Computed values

With RPBE ΔSCF on r2SCAN+rVV10 geometries, we obtain for a surface Si atom (bonded to 4 Ni and Si, and to N of the adsorbate; level with the adsorbate-free surface's top heavy atom) beside intact adsorbed MeNH2 on bare NiSi(010), in the setting Pnma, whose b is the shortest axis (coverage 0.89 per nm²) (remark: its lab check passed, but had no case like this; the thin slab distorts; the surface is metastable, as it has a lower form) a Si 2p3/2 binding energy (referenced to the Fermi level, calibrated to one measured line) of 99.90 eV and a Si 2p3/2 binding energy shift relative to the substrate peak of 0.22 eV.
With r2SCAN+rVV10//rev-vdW-DF2, we obtain for surface-bound Al(CH3)3 on aluminum-terminated Ni2Al3(10-11) (remark: the same calculation in rev-vdW-DF2 missed its lab check; some starts fell apart, so it may be short-lived) an energy of adsorption (negative = exothermic) of -1.32 eV and an E_form (ref. Al(s), CH4(g), H2(g)) of 0.86 eV.
With RPBE, we obtain for intergranular diffusion of B along the Σ5 (001) twist grain boundary of fcc Ir (remark: the same calculation in r2SCAN missed its lab check; may depend on the cell's width) a B interstitial migration barrier along [310] of 1.56 eV.
Calculations on a C atom (bonded to N and 3 C; one of 2 alike) of intact adsorbed SiH2(NHtBu)2 on bare (111)-oriented copper surface (areal coverage of 0.67 per square nanometer) with RPBE ΔSCF on r2SCAN+rVV10 geometries (remark: its lab check passed, but had no case like this; a charge-transfer final state, so the main line may lie higher) yield a C 1s binding energy (referenced to the Fermi level, calibrated to one measured line) of 286.37 eV.
Calculations on the H_i–Nb_Zr pair in monoclinic ZrO2 in P21/c (lowest-energy structure taken separately for each charge) with DFT-HSE06 (remark: the supercell may bias an open shell's anisotropy; not checked against measurements) yield a slope of defect formation energy vs. (001) biaxial tensile strain, charge state +1, Fermi level at VBM of 11 meV/% and a strain coefficient of the formation energy for uniaxial stress along [100], tension positive, charge state q = +1, EF = VBM of 25 meV/%.
Calculations on a free-standing 1.17 nm thick (10-10) film of Ru in P63/mmc (10 atomic layers, both faces Ru-terminated and cut 0.78 Å above the next layer, with 8.7 Cl atoms/nm² adsorbed in an ordered layer on the top face) with DFT-r2SCAN (remark: magnetic here, unlike the bulk, perhaps spuriously; functionals differ widely on its moments) yield a N(EF) per atom of the conductor of 0.978 states/(eV atom).
With DFT-r2SCAN, we obtain for the O_As–O_As pair in zinc-blende AlAs in F-43m (charge +2, C2v symmetry, local vibrational mode: the 10th highest of 10 found about its light atoms, in a phonon gap) (remark: further local modes may be missing) a weight in the mode's kinetic energy distribution (KED) of a single Al at 1.94 Å from the defect O, 4th highest of 4 such atoms of 0.05 and a fraction of the mode's kinetic energy on a nearby As atom of 0.03.
With HSE06-D3(BJ)//r2SCAN+rVV10, we obtain for the reaction GaCH3(g) + H* → GaH(CH3)* (insertion in a surface bond) at a surface Ge atom on hydrogen-terminated Ge(001)-2×1 surface (lateral cell area of 2.56 nm²) (remark: not checked against measurements) an adsorption energy prior to reaction, negative for binding of -0.72 eV and a reaction energy relative to the separated reactants of -1.49 eV.
Calculations on AlH2(ads) → AlH(ads) + H(ads) on RuAl(110) with mixed Al/Ru termination with optB88-vdW//rev-vdW-DF2 (remark: this method puts whole depositions too far uphill) yield an energy change of the surface reaction, each species adsorbed on its own of -0.05 eV.
With r2SCAN with spin–orbit coupling, we obtain for LiRh3 in Imm2 (remark: not checked against measurements) a square of the intraband plasma energy along the a axis of 65.0 eV², a squared Drude plasma frequency (ħω_p)² along b of 23.6 eV² and a square of the intraband plasma energy along the c axis of 37.7 eV².
With PBEsol ΔSCF on r2SCAN+rVV10 geometries, we obtain for an N atom (in C3H8N; bonded to 2 C, and to 2 Mo of the surface) of reacted Hf(NEtMe)4 (split into C9H24HfN3 (on Mo and O) and C3H8N (on Mo)) on (110) surface of molybdenum with a 2×1 superstructure of oxygen in threefold hollows at half-monolayer coverage (areal coverage of 0.55 per square nanometer) (remark: its lab check passed, but had no case like this; other products may be lower) a N 1s binding energy (referenced to the Fermi level, calibrated to one measured line) of 398.33 eV.
With LAK on r2SCAN geometries, we obtain for an O atom (bonded to 2 Ga and 2 Zn; 3.44 Å from the defect) at an O vacancy (charge 0; the missing O was bonded to 1 Ga and 3 Zn; nearest metals Ga at 1.6 Å, Zn at 1.7 Å, Zn at 1.8 Å, Zn at 2.7 Å and Zn at 3.0 Å) in amorphous phase of In-Ga-Zn-O with 1:3:6 cation stoichiometry (remark: such values missed their lab check; a learned potential made the glass) a ¹⁷O C_Q of 2.01 MHz.
Calculations on crystalline GaAs (F-43m) containing 6.25 Y_Ga impurities per hundred Ga sites (1.4×10²¹ cm⁻³) (periodically doped with neutral impurities, r2SCAN cell parameters from before doping, excluding SOC) with TASK on r2SCAN geometries (remark: the same calculation in HSE06 missed its lab check) yield a calculated Eg(doped) − Eg(undoped), taken between host-like band edges of 0.215 eV.
Calculations on a Ga atom (neighbours O at 1.85, 1.86 and 1.88 Å; nearest metal Zn at 2.89 Å; 1.75 Å from the defect) with the most spin in its sphere at an O vacancy with one H 2.4 Å away (charge 0; as H on metal; the missing O was bonded to 1 Ga and 3 Zn; the metals nearest to the vacant site are Ga at 1.7 Å, Zn at 2.1 Å, Zn at 2.1 Å, Zn at 2.5 Å and Ga at 3.2 Å) in a-GaZnO (Ga:Zn = 1:5) with DFT-r2SCAN (remark: not checked against measurements; a learned potential made the glass; this method's Ga and In couplings were 30 to 70% too small in two measured radicals; the isotropic part lacks core polarization; this form is never the stable one in HSE06) yield a ⁶⁹Ga isotropic hyperfine coupling constant of 2161 MHz, a gallium-69 principal hyperfine value of least magnitude of 2087 MHz, a gallium-69 principal hyperfine parameter A of intermediate magnitude of 2089 MHz and a largest-magnitude ⁶⁹Ga A-tensor principal component of 2308 MHz.
With r2SCAN+rVV10 on rev-vdW-DF2 geometries, we obtain for an ordered monolayer of the carboxylic acid C5H10O2 (R-COOH → RCOO* + ½ H2, R = butyl) on bare (111)-oriented nickel surface (3.85 molecules per square nanometre, with 1 in the computational cell) (remark: not checked against measurements) a reaction energy per molecule relative to the uncoated surface and gas-phase molecules (negative = favorable) of -1.47 eV and a work function of the bare surface of 5.01 eV.
Calculations on an O atom (bonded to 1 In and 3 Zn; 3.16 Å from the defect) at interstitial H (charge -1; as H on metal; nearest metals Zn at 1.5 Å, Zn at 1.8 Å, Zn at 2.1 Å, Zn at 2.7 Å and Zn at 3.1 Å) in a-InZnO (In:Zn = 1:3) with LAK on r2SCAN geometries (remark: such values missed their lab check; a learned potential made the glass; usually not the lowest form at this charge) yield a ¹⁷O C_Q of 3.03 MHz.
Calculations on an O atom (bonded to 1 In and 2 Zn at 1.87 to 2.03 Å) in a-InZnO (In:Zn = 5:1) (pristine, quenched model 6) with LAK on r2SCAN geometries (remark: such values missed their lab check; a learned potential made the glass) yield a ¹⁷O C_Q of 3.85 MHz.
Calculations on Ca on Al's site next to N on O's site in α-Al2O3 in R-3c (in its lowest form at each charge) with DFT-HSE06 (remark: the pair may not be bound; not checked against measurements) yield a ΔE_form at ε_vol = -1.5% (hydrostatic), q = -2, EF at VBM of 415 meV, a ΔE_form at ε_vol = +1.5% (hydrostatic), q = -2, EF at VBM of -409 meV, a change in defect formation energy at -2% biaxial strain in the (001) plane for charge state -2, with the Fermi level at the VBM of 925 meV, a change in defect formation energy at +2% biaxial strain in the (001) plane for charge state -2, with the Fermi level at the VBM of -1330 meV, a ΔE_form (-1% strain, uniaxial stress ∥ [100], q = -2, EF at VBM, most stable orientation) of 152 meV and a ΔE_form (+1% strain, uniaxial stress ∥ [100], q = -2, EF at VBM, most stable orientation) of -243 meV.
With r2SCAN+rVV10, we obtain for the band of the antisymmetric N-C stretch of CH3 bonded to N (mixed with the rock of CH3 bonded to N; the higher in wavenumber of 2 such; one mode per cell) at the reacting site after the step SiMe3(NMe2) → SiMe3* + NMe2* on Rh(111) with no preadsorbed species (A_cell = 1.0 nm²) (remark: the product may have lower forms) an avg. bond length (stretching bonds) of 1.466 Å, a Cartesian IFC between the bonded atoms in the bond direction of 17.8 eV/Å² and a contrib. of named motion to band of 56 %.
With harmonic transition-state theory on RPBE//rev-vdW-DF2, we obtain for the dissociation of adsorbed Al(CH3)2Cl into adsorbed Al(CH3)Cl and CH3 on the Al/Co-terminated CoAl(110) surface already bearing 6.6 CH3 per nm² (lateral cell area: 0.91 nm²) (remark: the layer rearranges into a higher form than its reference, and a lower one may exist; an adsorbed state may be short-lived; the barrier may be too high, as the path starts above the reactants' lowest state; the saddle has no imaginary mode on a rigid slab; may be too fast, as any rise to the separated fragments isn't counted; the reactant is unbound in this method, so this means little) a log10(kf/s⁻¹) at 200 °C of 1.3, a log10(kf/s⁻¹) at 300 °C of 3.2 and a log10(kf/s⁻¹) at 400 °C of 4.6.
With r2SCAN+rVV10, we obtain for an antipolar Pbca Hf0.5Zr0.5O2 (211) slab in vacuum (5 cation layers) (orientation given for a 10.0 Å × 5.2 Å × 5.1 Å cell, alternating hafnium and zirconium planes, biaxial strain ε = -1.5%, bare surfaces) (remark: not checked against measurements; the k-mesh can miss a band edge) a depth of the valence band maximum below the higher of the two surface vacuum levels of 7.18 eV, an IE (lower-E_vac face) of 7.12 eV, an electron affinity of the surface with the higher vacuum level of 3.10 eV, an electron affinity (EA) on the lower-vacuum-level side of 3.03 eV and a calculated bandgap (counting any surface states) of 4.1 eV.
Calculations on a Ga atom (neighbours O at 1.84, 1.88, 1.94 and 1.94 Å; nearest metal Ga at 3.17 Å; 1.95 Å from the defect) at an O vacancy (charge +2; the missing O was bonded to 2 Ga and 2 Zn; nearest metals Ga at 2.0 Å, Zn at 2.4 Å, Ga at 2.8 Å, Zn at 2.9 Å and Zn at 3.3 Å) in amorphous In-Ga-Zn oxide (In:Ga:Zn = 1:4:1) with LAK ΔSCF on r2SCAN geometries (remark: not checked against measurements; a learned potential made the glass; without the cell's charged background, about 0.2 eV higher per unit of positive charge) yield a Ga 2p core-level binding energy shift relative to the Ga average in the defect-free film of 0.80 eV.
With LAK on r2SCAN geometries, we obtain for hexagonal GaN (P63mc) with Zr substituting for 2.78% of the Ga atoms (1.2×10²¹ cm⁻³) (periodically doped with neutral impurities, r2SCAN cell parameters from before doping, excluding SOC) (remark: not checked against measurements) a centroid of the lowest Zr d-derived conduction-band level above the VBM of 4.30 eV, a bottom edge of the lowest conduction-band Zr d level, measured from the VBM of 4.20 eV, a lowest Zr d conduction-band resonance, upper edge above the VBM of 4.40 eV, a filling of the lowest Zr d level in the conduction band of 0.0 % and a Zr contribution to the lowest Zr d level in the conduction band of 70 %.
With ωB97M-V/C-PCM//B3LYP-D4, we obtain for the combined attack of HF and H3O⁺ on a Sc(OH)2(H2O)-OSc(OH)2(H2O) cluster representing Sc2O3 with Sc–O bond rupture in aqueous medium (3 extra explicit H2O, [preassociated etchant] = 1 M, via initial coordination of the entering group to the metal) (remark: this method missed its lab check; the change with temperature is unreliable; the metal has fewer neighbors than in many solids, so may react far more easily than its film; the metal may hold too few waters; ωB97M-V's barriers on metals are below measured ones; forms with a further bridge, which can be much lower, were left out) a log10(k_Eyring/s⁻¹) per bond at 80 °C with 1 mol/L pre-associated etchant of 5.9.